DFT results

rMS-RPBEl gives a freestanding sheet of ordered PbSe0.5Te0.5 (remark: doubtful) an IP of 4.23 eV.
DFT-PBEsol predicts that Yb4Bi2O in I4/mmm has a softest optical mode frequency at q = 0 (negative if unstable) of 52.90 cm⁻¹, an absorption edge at α = 10 μm⁻¹ of 1.409 eV, a reflectance at 589 nm of 36.32 %, an index of refraction at 589 nm of 3.596, a k (589 nm) of 1.211 and an index of refraction at 193 nm of 1.263.
PET-MAD-S 1.6 (machine-learned potential) gives ZrSi4C5 in P3m1 a mean atomic volume of 11.5 A^3/atom.
DFT-PBEsol gives L12 PtNi3 in Pm-3m (FM) a mean atomic volume of 11.7 A^3/atom.
SevenNet-l3i5 (machine-learned potential) predicts that Zr3Co3Zn2Hg in Amm2 (-4.5% biaxial strain in the (001) plane, other dimensions held) has a strain energy E_s of 68.56 meV per atom and a ⟨σ_∥⟩ (tension positive) of -16.81 GPa.
DFT (r2SCAN) gives LuGeSi in Cmcm an E_form of -0.56 eV/atom.
optB88-vdW predicts that C10Br22 in P-1 (remark: doubtful: it includes the strain energy of another functional's geometry) has an E_form of 0.11 eV/atom.
vdW-DF2 gives TaIr2Co in Amm2 an electronic DOS in a window of about ±0.2 eV centered on the Fermi energy of 0.591 states/eV per atom.
r2SCAN-L predicts that LaMn2Ge2N in Cmmm has a magnetization M of 0.00 μ_B/atom.
DFT (r2SCAN) gives AgCu in R-3m (uniaxial strain ε = -1.5% along [0001]) a theoretical bandgap of 0.00 eV.
DFT (LDA) gives Ge2Sn7C in Imm2 a theoretical bandgap of 0.00 eV.
SevenNet-0 (machine-learned potential) predicts that CuGaS2 (copper gallium disulfide) in Ima2 has a Hill-averaged shear modulus G_H of 24.55 GPa, a Young's modulus (Voigt–Reuss–Hill average) of 65.63 GPa, a maximum phonon frequency at Γ (simulation cell) of 353.4 cm⁻¹, an E − E(P-4m2 ordering) of 38.07 meV per atom, a ν (Hill average) of 0.337 and a longitudinal wave speed c_L in a polycrystal of 4.838 km/s.
DFT (r2SCAN) predicts that Pd2CuSn4 in R-3m (+3% (11-20) biaxial strain) has a theoretical bandgap of 0.00 eV.
PET-OMAD-S (machine-learned potential) predicts that CaMg2S3 in Immm has a mean atomic volume of 19.1 A^3/atom.
DFT (r2SCAN) gives Sr3MnO in Pm-3m (remark: doubtful) a spin polarization near E_F of 43.62 %.
hybrid DFT (HSE06) predicts that Au2CuPbTe4 in I-42m has a softest optical mode frequency at q = 0 (negative if unstable) of 36.39 cm⁻¹.